Simulation summary

compound, symmetry, system, functional, result
cubic Au2TlY, "Fm-3m, #225", -, DFT (LDA), density of states N(E) averaged over approximately EF ± 0.2 eV 0.455 states/eV per atom; average Fermi velocity 8.408 10⁵ m/s
tetragonal S5TaV, "I4mm, #107", P = 1.5 GPa, DFT (r2SCAN), density of states N(E) averaged over approximately EF ± 0.2 eV 0.539 states/eV per atom
HfSe4Ta, -, "free-standing 2D crystal, uniaxially strained in-plane by +2%, normal to a shortest lattice vector", DFT-PBE, "density of states N(E) averaged over approximately EF ± 0.2 eV 0.379 states/eV per atom; strain energy Es 3.357 meV atom⁻¹; in-plane uniaxial stress (+ tensile, − compressive) 1.411 N/m"
orthorhombic Ge2IrPt, "Pmn21, #31", -, PBEsol+SOC, density of states N(E) averaged over approximately EF ± 0.2 eV 0.162 states/eV per atom